DFT results

Q: What does MS-B86bl give for SnFe₃Hf₂ (10-10) (P6₃/mmc) (13.1 Å thin film)?
A: The work function Φ is 3.8 eV.

Task: estimate the r2SCAN result for In₂Pt₄YCa (11-20) (P-6m2) (6.8 Å thin film).
Answer: work function Φ 3.9 eV

Task: estimate the PBEsol result for Zn₂Pd₃Nb (110) (P4/mmm) (6.0 Å thin film).
Answer: work function Φ 4.6 eV

Q: What does MVS give for the (001) surface of HfGaAl (P4/nmm) (14.0 Å film)?
A: The work function Φ is 4.1 eV.

Task: estimate the PBEsol result for Al₃Ag (100) (P4/nmm) (12.9 Å thin film).
Answer: work function Φ 4.2 eV

Task: estimate the r2SCAN result for Mo₃Ta₂ (0001) (R-3m) (9.3 Å thin film).
Answer: work function Φ 3.8 eV

Q: What does PBEsol give for Pt₂Co₃Fe₅ (101) (P4/mmm) (10.8 Å thin film)?
A: The work function Φ is 4.4 eV.

Q: What does HSE06 give for Ta₄CN (010) (C2/m) (9.3 Å thin film)?
A: The work function Φ is 3.6 eV.

Q: What does PBEsol give for Zn₃Ni₂IrZr₃ (10-10) (P-62m) (12.2 Å thin film)?
A: The work function Φ is 3.9 eV.

Task: estimate the HSE06 result for a (110) thin film of CdLu (~13 Å thick).
Answer: work function Φ 3.9 eV

Q: What does r2SCAN give for ReSeTe (001) (F-43m) (5.1 Å thin film)?
A: The work function Φ is 4.7 eV.

Task: estimate the LDA result for GaAg₈ (110) (I4/mmm) (12.1 Å thin film).
Answer: work function Φ 4.6 eV